DFT (PBEsol) run on YTiGe (P4/nmm) finished: average energy of a set of vacancies = 2.47 eV